EtOH adsorbed on fluorinated MgO(111), with 13.1 bridging F per nm², molecular adsorption, coverage 1.09 nm⁻² / r2SCAN+rVV10 / shortest non-bonded adsorbate O to surface Mg distance 3.28 angstrom